Simulation summary

GaBaLi3Te4 (space group P-43m, cubic) / HSE03 / calculated largest energy gap near the Fermi level: 1.929 eV / calculated E_gap (HOMO-LUMO): 1.929 eV
aluminium arsenide (AlAs), (110) thin film, thickness ≈ 12 Å, N substituted for the outermost As / rSCAN / ionization potential: 4.78 eV
Ru3Pt (space group Imm2), neutral Ru-on-Pt antisite, 36-atom cell / PBEsol / DOS near EF (about ±0.4 eV): 1.041 states/eV per atom
ordered Mg0.25Cd0.25Zn0.5S (space group R3m, rhombohedral), (11-20) facet, film 9.8 angstroms in thickness / vdW-DF-cx / ionization potential: 5.92 eV
Ti2HfC3 (space group P-3m1, trigonal), Hf-site Sc, 1/4 substitution / PBE / DOS near EF (about ±0.4 eV): 0.176 states/eV per atom
ordered Mg0.8Zn0.2O (space group I4/mmm, tetragonal), (110) facet, film 6.3 angstroms in thickness / PBEsol / electron affinity: 2.35 eV
ordered Ga0.5Al1.5O3 (space group R3, rhombohedral), neutral Al on the Ga site, 40-atom simulation cell, with respect to the elemental phases / PBEsol+D3(BJ) (remark: doubtful: it includes the strain energy of another functional's geometry) / formation enthalpy: -3.00 eV
SnHfGe2Si2N8 (space group P1, triclinic) / PBEsol / ε(0): 15.2
MgCdTe2 (space group R3m), (11-20) surface, 11.6 Å film / PBE / average nearest-neighbor distance: 2.793 Å / extent of the slab's atomic coordinates along the surface normal: 9.757 Å / shortest interatomic distance: 2.753 Å
SnTiHf2Pb4O12 (space group I4mm, tetragonal) / MACE-MPA-0+D3(BJ) (machine-learned potential) / volume: 13.9 Å³ per atom
orthorhombic nickel monogermanide (space group Pnma, orthorhombic), (100) facet, film 5.4 angstroms in thickness / PBE / DOS near EF (about ±0.2 eV): 0.681 states/eV per atom
SnHfSSe3 (space group P3m1, trigonal), neutral Se on the Sn site, 24-atom simulation cell, with respect to the elemental phases / PBE (remark: doubtful: it includes the strain energy of another functional's geometry) / formation enthalpy: 1.47 eV
ordered AlP0.5As0.5 (space group R3m, rhombohedral), (11-20) facet, film 9.9 angstroms in thickness / LDA / calculated band gap: 0.79 eV
WTa (space group Cmme, orthorhombic), (010) facet, film 6.9 angstroms in thickness / LDA (remark: doubtful: it includes the strain energy of another functional's geometry) / specific surface energy: 3.25 J/m²
C15 ZrMo2 (space group Fd-3m) / PBE / DOS near EF (about ±0.4 eV): 0.650 states/eV per atom
ordered In0.5Ga0.5O (space group R3m, rhombohedral), ultrathin sheet, 2L / PBE+D3(BJ) / average nearest-neighbor distance: 2.045 Å / out-of-plane distance between the outermost atoms: 10.82 Å / average layer-to-layer distance: 6.594 Å